DFT results

Crystal, Space group, Functional, Result
TiGa2, No. 65, r2SCAN, average QTAIM charge of Ti 1.14 e; average QTAIM charge of Ga -0.57 e
BaPdAuBi2, No. 11, r2SCAN+rVV10, average QTAIM charge of Ba 1.31 e; average QTAIM charge of Pd -0.69 e; average QTAIM charge of Au -0.65 e; average QTAIM charge of Bi 0.02 e
Hf2CuZn16, R3m, r2SCAN, average QTAIM charge of Hf 1.49 e; average QTAIM charge of Cu -0.30 e; average QTAIM charge of Zn -0.17 e
TlHg5Br11, No. 12, r2SCAN+rVV10, average QTAIM charge of Tl 0.75 e; average QTAIM charge of Hg 0.71 e; average QTAIM charge of Br -0.39 e
Mo5Ge3C, No. 193, r2SCAN, average QTAIM charge of Mo 0.62 e; average QTAIM charge of Ge -0.59 e; average QTAIM charge of C -1.35 e
Mn2NiZn9, No. 2, r2SCAN, average QTAIM charge of Mn 0.43 e; average QTAIM charge of Ni -0.40 e; average QTAIM charge of Zn -0.05 e
NaLi2IrCl6, No. 146, r2SCAN, average QTAIM charge of Na 0.88 e; average QTAIM charge of Li 0.92 e; average QTAIM charge of Ir 1.07 e; average QTAIM charge of Cl -0.63 e
lutetium trifluoride, No. 221, r2SCAN, average QTAIM charge of Lu 2.39 e; average QTAIM charge of F -0.80 e
Ca3Cd3PdO8, No. 166, r2SCAN, average QTAIM charge of Ca 1.56 e; average QTAIM charge of Cd 1.24 e; average QTAIM charge of Pd 1.40 e; average QTAIM charge of O -1.22 e
Ti4PdBi2, I4/mcm, r2SCAN, average QTAIM charge of Ti 1.11 e; average QTAIM charge of Pd -1.82 e; average QTAIM charge of Bi -1.31 e
C10H12N8S2Zn, C2/c, r2SCAN+rVV10, average QTAIM charge of Zn 1.33 e; average QTAIM charge of C 0.60 e; average QTAIM charge of N -1.11 e; average QTAIM charge of H 0.09 e; average QTAIM charge of S 0.22 e
FrMnF4·2H2O, No. 15, r2SCAN+U, average QTAIM charge of Fr 0.95 e; average QTAIM charge of Mn 2.03 e; average QTAIM charge of O -1.29 e; average QTAIM charge of H 0.65 e; average QTAIM charge of F -0.75 e